Simulation summary

When the junction between KTaO3 and Pb0.5Sr0.5HfO3, coherently strained to (001)-oriented KTaO3 is calculated with a dielectric-dependent hybrid + SOC, the valence-band edge of the first layer above that of the second layer is -0.979 eV, the calculated bandgap of the first layer is 3.775 eV and the calculated bandgap of the second layer is 3.877 eV. When β-Al0.25Ga1.75O3/β-Al0.75In0.5Ga0.75O3 on β-Al0.75In0.5Ga0.75O3(010) is calculated with a dielectric-dependent hybrid + SOC (remark: this method failed a lab check: barrier for holes), the valence-band edge of the first layer above that of the second layer is 0.054 eV. We ran HSE06 + SOC on the junction between Ga0.4375Al0.5625N and AlN, coherently strained to (0001)-oriented GaN (remark: this method failed a lab check: barrier for holes) and found that its valence-band edge of the first layer above that of the second layer is 0.142 eV. We ran HSE06 + SOC on Al0.3125Ga0.6875N/In0.0625Al0.9375N on GaN(0001) (remark: this method failed a lab check: barrier for holes) and found that its valence-band edge of the first layer above that of the second layer is 0.308 eV. We ran HSE06 + SOC on the junction between Ga0.75Al0.25N and Ga0.375Al0.625N, coherently strained to (0001)-oriented GaN (remark: this method failed a lab check: barrier for holes) and found that its valence-band edge of the first layer above that of the second layer is 0.174 eV. We ran a dielectric-dependent hybrid + SOC on the junction between β-In0.5Al0.5GaO3 and β-In0.5Al1.5O3, coherently strained to (−201)-oriented β-In0.5Al1.5O3 (remark: this method failed a lab check: barrier for holes) and found that its valence-band edge of the first layer above that of the second layer is 0.449 eV. When the junction between β-Al0.75In0.5Ga0.75O3 and β-Ga1.25Al0.75O3, coherently strained to (010)-oriented β-Ga2O3 is calculated with a dielectric-dependent hybrid + SOC (remark: this method failed a lab check: barrier for holes), the valence-band edge of the first layer above that of the second layer is 0.031 eV. When the junction between β-Ga1.25Al0.75O3 and β-In0.25Al0.75GaO3, coherently strained to (010)-oriented β-Ga2O3 is calculated with a dielectric-dependent hybrid + SOC (remark: this method failed a lab check: barrier for holes), the valence-band edge of the first layer above that of the second layer is 0.001 eV. When LaSc0.25In0.75O3/La0.5Bi0.5InO3 on La0.5Bi0.5InO3(001) is calculated with a dielectric-dependent hybrid + SOC, the valence-band edge of the first layer above that of the second layer is -0.469 eV, the calculated bandgap of the first layer is 5.431 eV and the calculated bandgap of the second layer is 3.988 eV. We ran HSE06 + SOC on the junction between ZnSe0.8125S0.1875 and GaP0.1875As0.8125, coherently strained to (110)-oriented Ge and found that its valence-band edge of the first layer above that of the second layer is -0.964 eV, its calculated bandgap of the first layer is 2.360 eV and its calculated bandgap of the second layer is 1.440 eV. We ran a dielectric-dependent hybrid + SOC on β-Al0.5Ga1.5O3/β-Al0.75In0.25GaO3 on β-Al0.5Ga1.5O3(010) (remark: this method failed a lab check: barrier for holes) and found that its valence-band edge of the first layer above that of the second layer is 0.004 eV. We ran a dielectric-dependent hybrid + SOC on Ba0.5Sr0.5TiO3/LaScO3 on Sr0.5Ca0.5ZrO3(001) and found that its valence-band edge of the first layer above that of the second layer is 0.449 eV, its calculated bandgap of the first layer is 3.122 eV and its calculated bandgap of the second layer is 6.162 eV. When the junction between Ge and Al0.375Ga0.625P0.9375Sb0.0625, coherently strained to (110)-oriented ZnS0.375Se0.625 is calculated with HSE06 + SOC, the valence-band edge of the first layer above that of the second layer is 1.195 eV, the calculated bandgap of the first layer is 0.554 eV and the calculated bandgap of the second layer is 1.941 eV. When the junction between KNbO3 and BiScO3, coherently strained to (001)-oriented BiScO3 is calculated with a dielectric-dependent hybrid + SOC, the valence-band edge of the first layer above that of the second layer is -0.473 eV, the calculated bandgap of the first layer is 2.833 eV and the calculated bandgap of the second layer is 3.488 eV. We ran HSE06 + SOC on the junction between Zn0.3125Mg0.6875S0.25Se0.75 and Ge, coherently strained to (110)-oriented Ge and found that its valence-band edge of the first layer above that of the second layer is -2.242 eV, its calculated bandgap of the first layer is 3.195 eV and its calculated bandgap of the second layer is 0.716 eV. When the junction between KNbO3 and PbTiO3, coherently strained to (001)-oriented PbTiO3 is calculated with a dielectric-dependent hybrid + SOC, the valence-band edge of the first layer above that of the second layer is -1.025 eV, the calculated bandgap of the first layer is 2.958 eV and the calculated bandgap of the second layer is 2.467 eV. We ran a dielectric-dependent hybrid + SOC on the junction between NaSb0.5Nb0.5O3 and BiAlO3, coherently strained to (001)-oriented NaSb0.5Nb0.5O3 and found that its valence-band edge of the first layer above that of the second layer is -0.948 eV, its calculated bandgap of the first layer is 4.894 eV and its calculated bandgap of the second layer is 2.880 eV. We ran a dielectric-dependent hybrid + SOC on LaSc0.25In0.75O3/KNbO3 on KNbO3(001) and found that its valence-band edge of the first layer above that of the second layer is 0.099 eV, its calculated bandgap of the first layer is 5.525 eV and its calculated bandgap of the second layer is 2.889 eV. When the junction between Zn0.625Mg0.375O and Zn0.8125Cd0.1875O, coherently strained to (0001)-oriented ZnO is calculated with HSE06 + SOC (remark: this method failed a lab check: barrier for holes), the valence-band edge of the first layer above that of the second layer is -0.432 eV. When the junction between Ga0.6875Al0.3125As and ZnTe0.0625Se0.9375, coherently strained to (110)-oriented Ge is calculated with HSE06 + SOC, the valence-band edge of the first layer above that of the second layer is 0.678 eV, the calculated bandgap of the first layer is 1.719 eV and the calculated bandgap of the second layer is 2.186 eV. When the junction between CaHfO3 and CaTi0.25Hf0.75O3, coherently strained to (001)-oriented CaHfO3 is calculated with a dielectric-dependent hybrid + SOC, the valence-band edge of the first layer above that of the second layer is -0.172 eV, the calculated bandgap of the first layer is 6.698 eV and the calculated bandgap of the second layer is 5.011 eV. When the junction between BaSnO3 and Y0.5Bi0.5Sc0.25Lu0.75O3, coherently strained to (001)-oriented BaSnO3 is calculated with a dielectric-dependent hybrid + SOC, the valence-band edge of the first layer above that of the second layer is -1.470 eV, the calculated bandgap of the first layer is 3.031 eV and the calculated bandgap of the second layer is 4.140 eV. We ran HSE06 + SOC on the junction between MgS and Al0.5In0.5P, coherently strained to (110)-oriented Ge and found that its valence-band edge of the first layer above that of the second layer is -2.013 eV, its calculated bandgap of the first layer is 4.534 eV and its calculated bandgap of the second layer is 2.166 eV. When Ba0.5Sr0.5Zr0.75Ti0.25O3/KNb0.75Sb0.25O3 on KTaO3(001) is calculated with a dielectric-dependent hybrid + SOC, the valence-band edge of the first layer above that of the second layer is -0.273 eV, the calculated bandgap of the first layer is 4.603 eV and the calculated bandgap of the second layer is 3.187 eV.